* α-cristobalite SiO2(101) surface with 4.9 single silanol groups per nm², band of the Hf-O stretch of OH bonded to Hf (mixed with the bend of OH bonded to Hf; the lower in wavenumber of 2 such; one mode per cell) at the reacting site before the step O-Hf(C5H5)(OH)2* + H2O → O-Hf(OH)3* + CpH (earlier: HfCp(NMe2)3 binds at O-H and loses NMe2 as HNMe2, then H2O replaces the grafted group's NMe2 with OH, releasing HNMe2 (twice)), simulation cell of 1.6 nm²: rev-vdW-DF2 (remark: such values missed their lab check in r2SCAN+rVV10; less sure, as it couples to atoms that were held) harmonic wavenumber 590 cm-1